We ran r2SCAN+rVV10 on a (01-12) slab of NaAgAl<sub>2</sub>O<sub>4</sub> (space group P-3m1, no. 164) and found that its ionisation energy is 4.78 eV.
When Ag<sub>2</sub>Ga<sub>2</sub>Te<sub>3</sub>Se (space group C2, no. 5) is calculated with r2SCAN+rVV10, the ρ is 5.92 g/cm^3, the E<sub>hull</sub> (compound itself excluded from the hull) is 9 meV atom⁻¹ and the cohesive energy (E<sub>coh</sub>) is 3.17 eV/atom.
We ran r2SCAN on NaBa<sub>2</sub>Sc<sub>2</sub>Os<sub>6</sub>Si<sub>6</sub> (space group I4/mmm, no. 139) and found that its net magnetic moment μ is 0.00 μB per atom.
We ran r2SCAN on the (111) surface of Na4Pd7Ga6 (space group Im-3m) and found that its γ<sub>surf</sub> is 0.84 J/m^2.
When Mo<sub>5</sub>O<sub>12</sub> (space group P2<sub>1</sub>3, no. 198) is calculated with r2SCAN+U, the enthalpy of formation is -1.97 eV/atom.
When Mg<sub>2</sub>ScAlO<sub>5</sub> (space group R3m, no. 160) is calculated with r2SCAN, the ρ is 3.37 g/cm^3, the E<sub>hull</sub> (compound itself excluded from the hull) is 59 meV atom⁻¹ and the cohesive energy (E<sub>coh</sub>) is 6.07 eV/atom.
We ran r2SCAN+rVV10 on a (311) slab of half-Heusler ZrPdGe (remark: may be polar) and found that its γ<sub>surf</sub> is 2.20 J/m^2.
We ran r2SCAN on the (211) surface of Pt7Zn (space group Fm-3m) and found that its γ<sub>surf</sub> is 1.90 J/m^2.